{"formula": "ordered Zr2.5Ti0.5Pt2Ni", "sg": "#6", "xc": "DFT-HSE06", "remark": "doubtful: it includes the strain energy of another functional's geometry", "energy of mixing from Ti3Pt2Ni and Zr3Pt2Ni in the P21/m structure [meV/atom]": 8.808}
{"formula": "Zr2TiPt2Ni", "sg": "P21/m", "xc": "MACE-MPA-0 (machine-learned potential)", "remark": "doubtful: the cell and its end members may not have kept one structure", "energy of mixing from Ti3Pt2Ni and Zr3Pt2Ni in the P21/m structure [meV/atom]": 22.96}